compound & space group & system & method & remark & result \\
\hline
CdZn₃O₄ & Pm, monoclinic & neutral Cd vacancy defect (site 1 of 2), supercell of 32 atoms & PBEsol & doubtful: the moment doesn't fit the electron count, so bands are partly filled on this k-mesh & total spin moment ms of the cell 1.159 μ_B; highest spin moment of any atom 0.307 μ_B \\
RbZnP & P-6m2 & (11-20) surface, 12.2 Å film & r2SCAN+D3(BJ) & - & VBM depth below vacuum 3.62 eV \\
TlCdSb & Pnma & - & PBEsol & doubtful: it relaxed to a cell whose proportions differ from the given one's by over 8% & density of states N(E) averaged over approximately EF ± 0.4 eV 0.150 states/eV per atom \\
orthorhombic PtSi & Pnma & Ag substituting for Si, 1 in 16 & r2SCAN+rVV10 & doubtful: it includes the strain energy of another functional's geometry & ΔE_sub 0.54 eV \\
Sr₄ZnIn & - & (110) thin film, approximately 8 Å thick, with Ga on the outermost In sites & HSE12+SOC & - & density of states N(E) averaged over approximately EF ± 0.2 eV 0.691 states/eV per atom \\
Ni2AuSn4 & R-3m & As substituting for Au, 1 in 4 & HSE06 & - & density of states N(E) averaged over approximately EF ± 0.4 eV 0.303 states/eV per atom \\
La₂Pt₃InSi₄ & P4̄m2, tetragonal & neutral Pt vacancy defect (5-fold site), supercell of 30 atoms & PBEsol & - & density of states N(E) averaged over approximately EF ± 0.4 eV 0.361 states/eV per atom \\
Sc₄AgZnGa₂ & R3̄m, rhombohedral & neutral Sc vacancy defect (8-fold site), supercell size: 32 atoms, reference: pure elements & r2SCAN & - & energy of formation 1.98 eV \\
BaPtGa & P2₁3, cubic & (001) facet, 13.6 Å thick film & HSE06 & - & computed bandgap 0.00 eV \\
BaSrSnTe₃ & C2, monoclinic & - & PBEsol & - & conduction-band effective mass 0.21 m0 \\
NaCaClBr₂ & Cmcm, orthorhombic & neutral Br vacancy defect, supercell of 30 atoms & PBEsol+D3(BJ) & - & total spin moment ms of the cell 1 μ_B; highest spin moment of any atom 0.064 μ_B \\
Mo₄AlGeC₂ & P6̄m2, hexagonal & - & r2SCAN & - & lattice parameter a 3.075 Å; unit-cell parameter c 12.99 Å \\